DFT results

Ag₂AlO₄Sc (R-3m) was studied in SevenNet-l3i5 (machine-learned potential), where its mean atomic volume equals 12.8 Å3/atom.